Si on Hf's site paired with one Hf vacancy in HfSi in Pnma was studied in RPBE (remark: the same calculation in r2SCAN missed its lab check on diffusion in compounds; a lower path may exist), where its migration barrier along the a axis equals 3.56 eV, its Q_a (E_f + E_m), stoichiometric crystal at 300 °C equals 8.37 eV, its E_m along b equals 2.55 eV, its activation energy for diffusion along b (formation + migration), stoichiometric crystal at 300 °C equals 7.36 eV, its migration barrier along the b axis relative to the lowest metastable state on the path equals 2.54 eV and its migration energy E_m (∥ c) equals 2.83 eV.
Within GGA-PBEsol, Mo_Si–V_Si defect complex in Mo5Si3 in I4/mcm, No. 140 (remark: the same calculation in r2SCAN missed its lab check on diffusion in compounds; a lower path may exist) is found to have a migration barrier in the basal plane of 4.10 eV, an activation energy for diffusion in the basal plane (formation + migration), stoichiometric crystal at 300 °C of 7.05 eV and an in-plane (basal) migration barrier E_m (reference: lowest metastable intermediate on the path) of 3.44 eV.
Within HSE, Ti migration by the interstitial mechanism in β-Ga2O3 in C2/m (path: the lowest for long-range travel along one line, charge +4) (remark: not checked against measurements) is found to have an E_mig of 0.84 eV.
Within r²SCAN, the Ru vacancy in RuAl in Pm-3m, No. 221 (remark: this method missed its lab check on diffusion in compounds; uses lower magnetic states in which it wasn't relaxed) is found to have an E_mig of 2.06 eV and an activation energy for diffusion (formation + migration), stoichiometric crystal at 300 °C of 3.60 eV.
Within GGA-PBEsol, diffusion of the Mo vacancy along the coincidence interface of tetragonal MoSi2(110) with bcc Ta(110) (matched at 3:7 surface cells, rotated by 24.7°, Ta strained by 1.4% and -3.1%) (remark: the same calculation in r2SCAN missed its lab check; an idealized interface) is found to have a ΔE_m ([-111]) of 3.70 eV, an E_m in the plane, perpendicular to [-111] of 3.79 eV, a minimum migration barrier over directions, relative to the bulk value of -1.92 eV and a migration barrier in the easiest direction minus the bulk's, plus the segregation energy of -2.95 eV.
Li migration by the interstitial mechanism in cubic Y2O3 in Ia-3 (path: the lowest for long-range travel, charge +1) was studied in HSE (remark: not checked against measurements), where its E_mig equals 0.89 eV, its ΔV_m (> 0 if the migration barrier rises under compression) equals -2.7 Å^3, its ∂E_m/∂ε_biax in the (001) plane, tensile strain positive equals 26 meV/%, its smallest signed change in migration barrier per unit tensile strain over all orientations, uniaxial stress along [110] equals -3 meV/% and its largest (most positive) strain coefficient of the migration energy among orientations, under uniaxial tension along [110] equals 24 meV/%.
Cu diffusion by exchange with a vacancy in Nb4N3 in I4/mmm, No. 139 (on Nb's site, paired with a vacancy of Nb) was studied in optB86b-vdW on r2SCAN geometries (remark: not checked against measurements; activation energies built on it missed their lab check), where its activation energy for migration within the (001) plane equals 3.38 eV, its E_m (3D), upper bound equals 3.78 eV and its E_saddle,max (solute hops) − E_min (solute–vacancy pair) equals 0.87 eV.
Within r²SCAN, interstitial Ag (Ag_i) diffusion in diamond-cubic Ge (path: the lowest for long-range travel, charge +1) is found to have an E_mig of 0.24 eV.
Within PBEsol on r2SCAN geometries, Mo diffusion by exchange with a vacancy in Re in P6_3/mmc, No. 194 (on Re's site, paired with a vacancy of Re) (remark: not checked against measurements) is found to have an activation energy for migration within the (001) plane of 1.72 eV, an E_m (3D), upper bound of 1.79 eV, an E_saddle,max (solute hops) − E_min (solute–vacancy pair) of 0.91 eV and an impurity–vacancy binding energy (positive if attractive) of 0.12 eV.
P migration by the interstitial mechanism in zinc-blende SiGe in F-43m (an ordered alloy, path: the lowest for long-range travel, charge +1) was studied in DD-r2SCAN (remark: not checked against measurements), where its E_mig equals 0.50 eV.
Pt migration by the interstitial mechanism in WSi2 in I4/mmm was studied in optB86b-vdW on r2SCAN geometries (remark: not checked against measurements), where its activation energy for migration within the (001) plane equals 3.47 eV and its E_m (3D), upper bound equals 3.88 eV.
The Au vacancy in AuAl in P2_1/m, No. 11 (cell with β = 92°) was studied in GGA-PBEsol (remark: the same calculation in r2SCAN missed its lab check on diffusion in compounds; a lower path may exist; the path runs obliquely to this direction), where its migration energy across (100) equals 1.32 eV, its total diffusion activation energy, E_form + E_mig, across (100) in the stoichiometric crystal at 300 °C equals 2.23 eV, its migration energy across (001) equals 1.32 eV and its total diffusion activation energy, E_form + E_mig, across (001) in the stoichiometric crystal at 300 °C equals 2.23 eV.